Calculations on a pair made of Hf substituting for Al and Li substituting for Al in 2H-AlN (lowest-energy configuration for each charge state) with r²SCAN (remark: not checked against measurements) yield a defect relaxation volume for q = 0 of 10.2 Å³, a dE_f/dε for biaxial strain in the (001) plane, tension positive, q = 0 of -300 meV/%, a rate of change of the formation energy with uniaxial-stress tensile strain along [100], q = 0, lowest value over orientations of -121 meV/% and a dE_f/dε for uniaxial stress ∥ [100] (ε > 0 in tension, q = 0, max. over orientations) of -96 meV/%.

Calculations on Sr substituting for Hf in ordered Hf0.5Zr0.5O2 in Cmmm, orthorhombic with r²SCAN yield a distance between Sr and its nearest neighbor O in the -1 charge state of 2.29 angstrom and an off-center distance of the Sr dopant, charge state -1 of 0.10 angstrom.

With r²SCAN, we obtain for a pair made of B substituting for Si and C on the Si site in 3C-SiC (3C polytype, charge 0, Cs symmetry, local vibrational mode: the 2nd highest of 6, mostly of atoms other than the defect's C and B, in a phonon gap) a kinetic energy fraction of the mode localised on the largest contributor of the 3 C neighbours at 1.65 Å from the defect B of 0.34, a mode KE fraction on one C at 1.65 Å from defect B (2nd highest of 3 values) of 0.14, a proportion of the vibrational mode's kinetic energy localised on the carbon neighbour with the greater share among the 2 at 1.68 Å from the defect's carbon of 0.05, a mode kinetic energy fraction on the defect B of 0.05, a fractional contribution to the mode kinetic energy from the lesser contributor of 2 carbon atoms 1.68 Å from the defect's carbon of 0.03 and a mode KE fraction on one C at 1.65 Å from defect B (3rd highest of 3 values) of 0.02.

With r2SCAN with HSE06 band edges, we obtain for Rh substituting for C in Si2CN4 in Aea2, orthorhombic (remark: a further charge may be stable) a highest stable charge state of 1 e.

Calculations on polar orthorhombic (Pca21) ZrO2 with Sc on 6.25% of the cation sites and H on 3.12% of the anion sites (stress-free, one quasi-random Zr30Sc2O62H2 cell) with r2SCAN+rVV10 yield a H effective coordination number of 3.0 and an average bond distance of H to its bonded neighbors of 2.195 angstrom.

With ωB97M-V/C-PCM//B3LYP-D4, we obtain for water-induced Sn–O bond scission in aqueous Sn(OH)F2-OSn(OH)3 (a molecular model of SnO2) (hydrolysis in pure H₂O, 3 explicit waters in addition to the reactants) (remark: this method missed its lab check; the metal has fewer neighbors than in many solids, so may react far more easily than its film; the metal may hold too few waters; ωB97M-V's barriers on metals are below measured ones; forms with a further bridge, which can be much lower, were left out) an overall free-energy barrier ΔG‡ (25 °C, largest climb from the reactants or any earlier minimum) of 53.7 kJ/mol and a log10 of the per-bond transition state theory rate in s⁻¹ at 25 °C in pure H2O of 3.4.

Calculations on a Zn atom (bonded to 4 O; 2.76 Å from the defect) at an O vacancy (charge +2; the missing O was bonded to 4 Zn; nearest metals Zn at 2.0 Å, Zn at 2.4 Å, Zn at 2.8 Å, Zn at 2.8 Å and Zn at 3.1 Å) in amorphous indium-zinc oxide (1:2 In:Zn) with r²SCAN (remark: not checked against measurements; a learned potential made the glass; includes a lasting rearrangement of the glass; without the cell's charged background, about 0.2 eV higher per unit of positive charge; with the core hole its sign may differ) yield a Zn 1s binding energy shift in the initial-state approximation, relative to the Zn mean in the pristine film of 0.17 eV and an initial-state ΔBE(Zn 1s) vs. the same atom without the defect of 0.38 eV.

Calculations on a pair made of a Ga vacancy and a H interstitial in monoclinic Ga2O3 (Ga site with O coordination number 4 and average bond distance 1.84 Å, supercell moment 2 μB for charge 0, 1 μB for charge -1, metastable atomic arrangement for charge 0) with DD-r2SCAN (remark: one charge is never the lowest (negative U); the spin is unsure; the carrier changes its orbital on the way; such barriers missed their lab check, and real ones can be far lower) yield a Marcus-theory energy barrier to electron capture, initial charge 0 of 0.98 eV.

With r²SCAN, we obtain for Mn diffusion along the Σ3 (112)[1-10] symmetric tilt grain boundary in fcc Cu (remark: this method missed its lab check) an activation energy for diffusion along [1-10] (including any defect formation energy) of 1.34 eV, an activation energy for diffusion along [11-1] (including any defect formation energy) of 1.62 eV, an activation energy in the easiest direction minus the bulk value of -0.55 eV and a segregation-corrected activation energy difference, Qgb + E_seg − Q_bulk (easiest direction) of -0.70 eV.

Calculations on the reaction Si-C + H2S → Si-SH + H-C of one molecule with one Si-C bond in non-crystalline silicon oxycarbide containing 9 atom % C but no H (simulation cell Si42C10O64) (at one bond of length 2.05 Å chosen for a low saddle-point energy, nearest neighbours 2 O and 2 C for the attacked Si and 4 Si for the leaving C (at 100°, 101° and 113° relative to the bond)) with r2SCAN+rVV10 (remark: the glass is a bond-switching model) yield a zero-point contribution to the precursor-state energy (referenced to the gas-phase molecule and pristine glass) of 0.04 eV, a ZPE correction to the barrier measured from the separated reactants (free gas and empty glass) of 0.06 eV and a change in zero-point energy on reaction (from the free molecule and the empty glass) of 0.17 eV.

With r²SCAN, we obtain for H interstitial in 3:1:2 (In:Hf:Zn) amorphous In-Hf-Zn oxide (remark: a learned potential made the glass; the activation energy is too high, to judge by measurements on In-Ga-Zn oxides) a std. dev. over samples of the long-range hopping barrier from the deepest site, charge +1 of 0.20 eV.

With r2SCAN+rVV10 on r2SCAN geometries, we obtain for interstitial La in amorphous La2Si2O7 (lowest-energy site per supercell, averaged over supercells) (remark: not checked against measurements; a learned potential made the glass) an E(3+/+) - E_VBM of 3.71 eV.